First-principles data

We ran LAK on r2SCAN geometries on an In atom (bonded to 6 O at 2.12 to 2.34 Å) in non-crystalline In–Ga–Zn oxide with [In]:[Ga]:[Zn] = 2:2:1 (defect-free, quenched sample 6) (remark: such values missed their lab check, which had only other elements; a learned potential made the glass) and found that its ¹¹⁵In quadrupolar coupling constant C_Q is -136 MHz.
We ran LAK on r2SCAN geometries on an In atom (bonded to 6 O; 3.34 Å from the defect) at interstitial H (charge -1; as H on metal; nearest metals Zn at 1.7 Å, Zn at 1.8 Å, Zn at 1.9 Å, In at 3.3 Å and In at 3.3 Å) in non-crystalline In–Ga–Zn oxide with [In]:[Ga]:[Zn] = 5:1:3 (remark: such values missed their lab check, which had only other elements; a learned potential made the glass; usually not the lowest form at this charge) and found that its ¹¹⁵In quadrupolar coupling constant C_Q is 131 MHz.
When an In atom (bonded to 6 O; 3.92 Å from the defect) (the lower in coupling of 2 such) at an O vacancy holding one H (charge +1; as H on metal; the missing O was bonded to 2 In and 1 Ga; nearest metals Ga at 1.8 Å, In at 2.0 Å, In at 2.4 Å, Zn at 3.2 Å and Zn at 3.3 Å) in amorphous InGaZnO₄ generated with a cooling rate of 3 K/ps is calculated with LAK on r2SCAN geometries (remark: such values missed their lab check, which had only other elements; a learned potential made the glass), the ¹¹⁵In quadrupolar coupling constant C_Q is -208 MHz.
When an In atom (bonded to 5 O; to 6 O without the defect; 3.25 Å from the defect) at interstitial H (charge -1; as H on metal; nearest metals In at 1.9 Å, In at 1.9 Å, In at 2.8 Å, Zn at 3.0 Å and Zn at 3.2 Å) in non-crystalline In–Ga–Zn oxide with [In]:[Ga]:[Zn] = 5:1:6 is calculated with LAK on r2SCAN geometries (remark: such values missed their lab check, which had only other elements; a learned potential made the glass; usually not the lowest form at this charge), the ¹¹⁵In quadrupolar coupling constant C_Q is -337 MHz.
We ran LAK on r2SCAN geometries on an In atom (bonded to 6 O; 3.87 Å from the defect) at interstitial H (charge -1; as H on metal; nearest metals Ga at 1.7 Å, In at 1.9 Å, Zn at 2.2 Å, Ga at 3.0 Å and In at 3.4 Å) in non-crystalline In–Ga–Zn oxide with [In]:[Ga]:[Zn] = 3:1:2 (remark: such values missed their lab check, which had only other elements; a learned potential made the glass; the structure isn't a minimum in HSE06; usually not the lowest form at this charge) and found that its ¹¹⁵In quadrupolar coupling constant C_Q is 176 MHz.
When an In atom (bonded to 5 O at 2.06 to 2.28 Å) in non-crystalline In–Ga–Zn oxide with [In]:[Ga]:[Zn] = 10:1:1 (defect-free, quenched sample 1) is calculated with r2SCAN with semicore states (remark: such values missed their lab check, which had only other elements; a learned potential made the glass), the ¹¹⁵In quadrupolar coupling constant C_Q is 239 MHz.
We ran LAK on r2SCAN geometries on an In atom (bonded to 5 O at 2.12 to 2.20 Å) in non-crystalline In-Zn oxide of metal composition In:Zn = 2:1 (defect-free, quenched sample 1) (remark: such values missed their lab check, which had only other elements; a learned potential made the glass) and found that its ¹¹⁵In quadrupolar coupling constant C_Q is 229 MHz.
We ran HSE06 on r2SCAN geometries on an In atom (bonded to 5 O; 2.65 Å from the defect) at an O vacancy holding two H (charge +2; as one H on metal and a hydroxyl; the missing O was bonded to 3 In; nearest metals In at 2.1 Å, In at 2.1 Å, In at 2.3 Å, In at 3.4 Å and In at 3.6 Å) in amorphous In-Zn oxide (In:Zn = 5:1) (remark: such values missed their lab check, which had only other elements; a learned potential made the glass; includes a lasting rearrangement of the glass) and found that its ¹¹⁵In quadrupolar coupling constant C_Q is 269 MHz.
When an In atom (bonded to 5 O at 2.06 to 2.27 Å) in In₂O₃ (amorphous) (defect-free, quenched sample 3) is calculated with DFT (r2SCAN) (remark: such values missed their lab check, which had only other elements; a learned potential made the glass), the ¹¹⁵In quadrupolar coupling constant C_Q is -168 MHz and the quadrupole asymmetry parameter η is 0.53.
We ran HSE06 on r2SCAN geometries on an In atom (bonded to 6 O at 2.06 to 2.52 Å) in non-crystalline In–Ga–Zn oxide with [In]:[Ga]:[Zn] = 4:1:1 (defect-free, quenched sample 2) (remark: such values missed their lab check, which had only other elements; a learned potential made the glass; the sign means little, as η is near 1) and found that its ¹¹⁵In quadrupolar coupling constant C_Q is 329 MHz.
When an In atom (bonded to 5 O at 2.04 to 2.17 Å) in non-crystalline In–Ga–Zn oxide with [In]:[Ga]:[Zn] = 4:2:3 (defect-free, quenched sample 6) is calculated with DFT (r2SCAN) (remark: such values missed their lab check, which had only other elements; a learned potential made the glass), the ¹¹⁵In quadrupolar coupling constant C_Q is -122 MHz and the quadrupole asymmetry parameter η is 0.37.
We ran HSE06 on r2SCAN geometries on an In atom (bonded to 6 O; 3.94 Å from the defect) at interstitial H (charge +1; as a hydroxyl; nearest metals Zn at 2.4 Å, In at 2.5 Å, Zn at 2.6 Å, In at 2.6 Å and In at 2.7 Å) in amorphous In-Zn oxide (In:Zn = 1:1) (remark: such values missed their lab check, which had only other elements; a learned potential made the glass) and found that its ¹¹⁵In quadrupolar coupling constant C_Q is 157 MHz.
We ran r2SCAN with semicore states on an In atom (bonded to 5 O at 2.08 to 2.36 Å) in amorphous In-Ga-Zn oxide (In:Ga:Zn = 3:1:1) (defect-free, quenched sample 4) (remark: such values missed their lab check, which had only other elements; a learned potential made the glass) and found that its ¹¹⁵In quadrupolar coupling constant C_Q is -188 MHz.
We ran HSE06 on r2SCAN geometries on an In atom (bonded to 6 O; 3.98 Å from the defect) at an O vacancy (charge +2; the missing O was bonded to 2 In and 1 Ga; nearest metals In at 2.1 Å, Ga at 2.5 Å, In at 2.6 Å, In at 3.2 Å and In at 3.3 Å) in amorphous In-Ga oxide (In:Ga = 1:1) (remark: such values missed their lab check, which had only other elements; a learned potential made the glass; includes a lasting rearrangement of the glass) and found that its ¹¹⁵In quadrupolar coupling constant C_Q is 115 MHz.
When an In atom (with a share of the trapped electrons; neighbours O at 2.17, 2.20, 2.23, 2.27 and 2.57 Å; nearest metal Ga at 2.82 Å; 1.77 Å from the defect) at an O vacancy (charge 0; the missing O was bonded to 1 In, 1 Ga and 1 Zn; nearest metals Ga at 1.4 Å, In at 1.8 Å, Zn at 2.5 Å, In at 3.5 Å and In at 3.5 Å) in amorphous In-Ga-Zn oxide (In:Ga:Zn = 1:1:4) is calculated with LAK on r2SCAN geometries (remark: such values missed their lab check, which had only other elements; a learned potential made the glass), the ¹¹⁵In quadrupolar coupling constant C_Q is -111 MHz and the quadrupole asymmetry parameter η is 0.72.
We ran LAK on r2SCAN geometries on an In atom (bonded to 5 O; to 6 O without the defect; 2.97 Å from the defect) at an O vacancy (charge +2; the missing O was bonded to 4 In; nearest metals In at 2.0 Å, In at 2.2 Å, In at 2.3 Å, In at 3.0 Å and Ga at 3.2 Å) in non-crystalline In-Ga oxide of metal composition In:Ga = 3:1 (remark: such values missed their lab check, which had only other elements; a learned potential made the glass) and found that its ¹¹⁵In quadrupolar coupling constant C_Q is 319 MHz.